Computed values

When Zn_i^0 in ZnBa3O4 (R-3c, no. 167) (32-atom simulation cell, with respect to the elemental phases) is calculated with HSE06 (remark: doubtful: it includes the strain energy of another functional's geometry), the defect formation energy is 2.84 eV.

When In_P^0 (next to 1 P) in GaInP2 (R-3m, no. 166) (32-atom simulation cell, with respect to the elemental phases) is calculated with r2SCAN+D3(BJ) (remark: doubtful), the defect formation energy is 1.62 eV.

We ran PBEsol on a neutral O interstitial in In6GaSb7 (P1) (28-atom cell, from the pure elements) and found that its defect formation energy is -1.48 eV.

We ran HSE06 on Va_O^0 (site 2 of 5) in magnesium chromate(VI) (C2/m, no. 12) (24-atom simulation cell, with respect to the elemental phases) and found that its defect formation energy is 2.34 eV.

When Va_Si^0 in vanadium disilicide (I4/mmm, no. 139) (27-atom cell, V-rich growth conditions) is calculated with LDA (remark: doubtful: it includes the strain energy of another functional's geometry), the defect formation energy is 2.70 eV.

We ran PBEsol on Va_Fe^0 in Zn3FeHf4 (P4/mmm, no. 123) (32-atom simulation cell, with respect to the elemental phases) and found that its defect formation energy is 1.55 eV.

We ran PBEsol on La_Ga^0 (site 3 of 3) in Ga4ZnAu3La2 (P-4m2, no. 115) (30-atom simulation cell, with respect to the elemental phases) and found that its defect formation energy is 1.78 eV.

We ran PBEsol on Va_In^0 (site 4 of 5) in AlIn5N6 (P3m1, no. 156) (36-atom simulation cell, with respect to the elemental phases) and found that its defect formation energy is 6.49 eV.

We ran r2SCAN+SOC on H_i^0 in NbTaY2Si2 (P-4m2, no. 115) (24-atom simulation cell, with respect to the elemental phases) (remark: doubtful: it includes the strain energy of another functional's geometry) and found that its defect formation energy is -1.05 eV.

When Va_Pt^0 (site 4 of 4) in Ga2Pt9Y (P4/mmm, no. 123) (24-atom simulation cell, with respect to the elemental phases) is calculated with AM05 (remark: doubtful: it includes the strain energy of another functional's geometry), the defect formation energy is 1.77 eV.

When Ar_i^0 in CoIrSr2Si2 (P-4m2, no. 115) (24-atom simulation cell, with respect to the elemental phases) is calculated with PET-MAD-S 1.6 (machine-learned potential), the defect formation energy is 1.33 eV.

When a neutral S-on-Pd antisite in U2PdS4 (Fdd2) (28-atom cell, from the pure elements) is calculated with PET-OMat-S+D3(BJ) (machine-learned potential), the defect formation energy is 0.16 eV.

We ran MS-B86bl on Va_W^0 in NiIr9W2 (P4/mmm, no. 123) (48-atom simulation cell, with respect to the elemental phases) (remark: doubtful: it includes the strain energy of another functional's geometry) and found that its defect formation energy is 3.68 eV.

We ran PET-OMAD-S (machine-learned potential) on Va_Ge^0 (site 4 of 4) in Ir4Ba3Ge16 (Fmmm, no. 69) (46-atom simulation cell, with respect to the elemental phases) and found that its defect formation energy is 1.65 eV.

We ran r2SCAN on Nb_Ta^0 in W6NbTa (Cmmm, no. 65) (32-atom simulation cell, with respect to the elemental phases) and found that its defect formation energy is 0.13 eV.

We ran LDA on Zr_Y^0 (6-fold site) in Zr2Y3N4 (P-3m1, no. 164) (36-atom simulation cell, with respect to the elemental phases) (remark: doubtful: it includes the strain energy of another functional's geometry) and found that its defect formation energy is 0.32 eV.

We ran PBEsol on Va_Nb^0 (site 2 of 3) in Nb5Ge (Cmmm, no. 65) (24-atom cell, Ge-rich growth conditions) and found that its defect formation energy is 2.72 eV.

We ran r2SCAN+rVV10 on Va_Y^0 (site 1 of 2) in Pd12VY3 (P4/mmm, no. 123) (32-atom simulation cell, with respect to the elemental phases) and found that its defect formation energy is 5.65 eV.

We ran vdW-DF-cx on Va_Zn^0 (next to 4 Ga and 8 Pd) in GaZn2Pd4Mg (P4/mmm, no. 123) (32-atom simulation cell, with respect to the elemental phases) (remark: doubtful: it includes the strain energy of another functional's geometry) and found that its defect formation energy is 1.55 eV.

We ran vdW-DF-cx on Va_Li^0 (site 3 of 3) in LuLi3Br6 (C2, no. 5) (30-atom simulation cell, with respect to the elemental phases) (remark: doubtful: it includes the strain energy of another functional's geometry) and found that its defect formation energy is 4.06 eV.

When Va_F^0 (site 1 of 3) in MnScF5 (C2/c, no. 15) (28-atom simulation cell, with respect to the elemental phases) is calculated with PBEsol, the defect formation energy is 6.16 eV.

We ran LDA on a neutral Sb vacancy in Ga4PAs2Sb (Amm2) (32-atom cell, from the pure elements) (remark: doubtful: it includes the strain energy of another functional's geometry) and found that its defect formation energy is 2.40 eV.

We ran SevenNet-0 (machine-learned potential) on Ba_i^0 in Au3BaSi (I4mm, no. 107) (25-atom simulation cell, with respect to the elemental phases) and found that its defect formation energy is 1.60 eV.

We ran PET-MAD-S 1.6 (machine-learned potential) on Va_Ti^0 in Nb2Ti (I4/mmm, no. 139) (27-atom cell, Nb-rich growth conditions) and found that its defect formation energy is 2.44 eV.